First-principles data

## Q³ α-cristobalite SiO₂(101) surface (4.9 SiOH nm⁻²), band of the antisymmetric C-H stretch of CH3 bonded to C (8 modes per cell) at the reacting site after the step O-SiMe3* + [AlMe2(OiPr)]2 → O-Al2Me3(OiPr)2* + SiMe4 (earlier: SiMe3(NMe2) binds at O-H and loses NMe2 as HNMe2), 1.6 nm² cell
r2SCAN+rVV10 results
remark: such values missed their lab check in r2SCAN+rVV10; the product may have lower forms
intensity-weighted mean harmonic frequency: 3103 cm^-1
anharmonic wavenumber ν̃_anh (Morse approximation): 2975 cm^-1
harmonic band position after H → D exchange: 2298 cm^-1